Computed values

* Ta2VF12 [P-1, No. 2], (0 0 1)-oriented surface, F termination above F, F and Ta, from the bulk band edges: r²SCAN+U+rVV10 ionization energy 6.04 eV
* BaH2 (barium dihydride) [P63/mmc, No. 194], (10-10)-oriented surface, a half layer of H termination above BaH, from the bulk band edges: r²SCAN ionization energy 4.06 eV
* MgO (magnesium monoxide) [Fm-3m, No. 225], complex formed by a Ti atom occupying a Mg lattice site and an O-site vacancy (Ti(Mg)–V(O)): HSE06 (remark: Ti_Mg–v_O(+4) may not be converged) transition level above valence band (+4/+3) 1.58 eV, transition level below conduction band (+4/+3) 4.96 eV
* BaSr2GaO4F [I4/mcm, No. 140], (1 0 1)-oriented surface, a half layer of O2F termination above Sr, from the bulk band edges: HSE06 ionization energy 6.27 eV
* arsenopyrite-type rhodium diantimonide, (0 1 0)-oriented surface, Sb termination above Rh: r²SCAN tensile surface stress averaged over directions -0.1 N/m
* Bi2S6O21 [P-1, No. 2], interstitial Cu (Cu(i)), optimal growth conditions for forming the defect: r²SCAN+rVV10 with HSE06 band edges (remark: further charges may be stable) formation energy with Fermi level in mid gap 1.70 eV
* TlCu2TeCl8 [P-1, No. 2]: r²SCAN+rVV10 magnetisation 0.039 T
* K2TiF6 (potassium hexafluorotitanate(IV)) [P-3m1, No. 164], (10-10)-oriented surface, K termination above F: r²SCAN surface energy 0.25 J/m2
* ErPdZn [P-62m], (10-10) surface, ending in Er over Pd: r²SCAN surface energy 1.49 J/m2
* C17H15N3O4S [P-1, No. 2], H-site vacancy (V(H)), chemical potentials from equilibrium with the compound's decomposition products, position 2i, (x, y, z) = (0.18, 0.68, 0.92): r²SCAN+rVV10 with HSE06 band edges formation energy with Fermi level in mid gap 1.22 eV
* pre-perovskite lead titanium oxide, Al atom occupying a Ti lattice site (Al(Ti)): r²SCAN with HSE06 band edges (remark: further charges may be stable) unpaired electrons (charge 0) 1, unpaired electrons (charge -1) 0.00
* valentinite (diantimony trioxide), Sb self-interstitial (Sb(i)), optimal growth conditions for forming the defect: r²SCAN with HSE06 band edges formation energy with Fermi level at valence band top (charge +3) -2.49 eV, formation energy with Fermi level at valence band top (charge +2) -0.11 eV, formation energy with Fermi level at valence band top (charge +1) 1.31 eV, formation energy with Fermi level at valence band top (charge 0) 4.00 eV, formation energy with Fermi level at valence band top (charge -1) 5.70 eV
* AlTa2O6 [P42/mnm, No. 136], (0 0 1)-oriented surface, a half layer of AlO2 termination above TaO2, from the bulk band edges: r²SCAN electron affinity 2.94 eV
* Bi2Mg4O9 [P-3c1], (0001) surface, ending in Mg over 3 O, from the bulk band edges: HSE06 electron affinity 3.99 eV
* BaYAgSe3 [Cmcm, No. 63], Se-site vacancy (V(Se)), on the 8f position with (x, y, z) = (0, 0.36, 0.05): r²SCAN+rVV10 with HSE06 band edges (remark: further charges may be stable) transition level above valence band (+2/+1) 0.67 eV, transition level below conduction band (+2/+1) 1.41 eV, transition level above valence band (+1/0) 1.03 eV, transition level below conduction band (+1/0) 1.04 eV
* AgFe2Mo3O12 [P-1, No. 2], (0 0 1)-oriented surface, 2 O termination above O and FeO, from the bulk band edges: r²SCAN+U electron affinity 4.69 eV